B8 BaO, F_O defect by DD-RSH-CAM (remark: further charges may be stable) => E(+1/0) - E_VBM 4.93 eV, donor ionization energy (+1/0) 0.02 eV